DFT results

Compound & System & Functional & Remark & Result \\
\hline
amorphous SiO2 with 4.1 OH per nm² & reaction (O)2Zr(C5H5)(NMe2)* + H2O → (O)2Zr(C5H5)(OH)* + HNMe2 (co-reactant's ligand exchange; following O-H* + ZrCp(NMe2)3 → O-Zr(C5H5)(NMe2)2* + HNMe2 and then O-H* + O-Zr(C5H5)(NMe2)2* → (O)2Zr(C5H5)(NMe2)* + HNMe2; the grafted Zr is bonded to two O of the surface), 1.45 nm² cell & transition-state theory on rev-vdW-DF2//r2SCAN+rVV10 & r2SCAN+rVV10 missed its lab check on barriers; a higher saddle may lie on the way; one patch of a glass that a learned potential made; the reference surface relaxed to a lower form & log10 of the rate of crossing the barrier in s⁻¹ (from the gas at 1 Torr, per free site, 100 °C) 2.6; log10 of the rate of crossing the barrier in s⁻¹ (from the gas at 1 Torr, per free site, 200 °C) 2.4; log10 of the rate of crossing the barrier in s⁻¹ (from the gas at 1 Torr, per free site, 300 °C) 2.3; log10 of the rate of crossing the barrier in s⁻¹ (from the gas at 1 Torr, per free site, 400 °C) 2.3; log10 of the rate constant of crossing the barrier in s⁻¹ (from the adsorbed state, 100 °C) 3.5; log10 of the rate constant of crossing the barrier in s⁻¹ (from the adsorbed state, 200 °C) 5.0 \\
Si(100)-(2×1), with one Cl on each dimer atom & etch step Cl2(g) → Cl (held as an anion, near the surface but with no covalent bond to it) + Cl (on the site's neighbour Si and the site's own Si), with the surface's Si-Si (the named bond) parted (the first reaction of Cl2 near the Si-Si back bond of (*Ge)(*Si)SiCl2; once the site has reacted with 1 Cl2; Ge in place of one of the site's Si neighbours), 1.18 nm² cell & transition-state theory on HSE06-D3(BJ)//r2SCAN+rVV10 & r2SCAN+rVV10 missed its lab check on barriers; another bond may react more easily; includes the strain of a crowded layer & log10 of the rate of crossing the barrier in s⁻¹ (from the gas at 1 Torr, per free site, 25 °C) -10.8; log10 of the rate of crossing the barrier in s⁻¹ (from the gas at 1 Torr, per free site, 250 °C) -5.1; log10 of the rate of crossing the barrier in s⁻¹ (from the gas at 1 Torr, per free site, 600 °C) -1.8; log10 of the rate constant of crossing the barrier in s⁻¹ (from the adsorbed state, 25 °C) -4.2; log10 of the rate constant of crossing the barrier in s⁻¹ (from the adsorbed state, 250 °C) 2.7 \\
Ge(111) surface with each topmost Ge atom bonded to one H atom & etch step (*Ge)SiI3 + H2O(g) → *GeH + SiI3(OH)(g) (H2O breaking the last Si-Ge back bond), 1.25 nm² cell & transition-state theory on RPBE//r2SCAN+rVV10 & r2SCAN+rVV10 missed its lab check on barriers & log10 of the rate of crossing the barrier in s⁻¹ (from the gas at 1 Torr, per free site, 25 °C) -23.6; log10 of the rate of crossing the barrier in s⁻¹ (from the gas at 1 Torr, per free site, 250 °C) -12.5; log10 of the rate of crossing the barrier in s⁻¹ (from the gas at 1 Torr, per free site, 600 °C) -6.5 \\